Task: estimate the PET-OMat-S (machine-learned potential) result for ordered PbSe0.5Te0.5 (space group P4/nmm) (+2.4% (001) biaxial strain).
Answer: lowest optical phonon at the zone centre (negative if imaginary) -58.62 cm⁻¹

Task: estimate the rVV10 result for Ti3SSe5 (space group P3m1).
Answer: lowest optical phonon at the zone centre (negative if imaginary) 24.70 cm⁻¹

Q: What does DFT (PBEsol) give for ordered RhCd0.5Hg1.5 (space group Cmmm) (+1.5% uniaxial deformation along [010])?
A: The lowest optical phonon at the zone centre (negative if imaginary) is 64.08 cm⁻¹.

Q: What does r2SCAN meta-GGA give for InAl2PAs2 (space group Immm)?
A: The lowest optical phonon at the zone centre (negative if imaginary) is 86.62 cm⁻¹.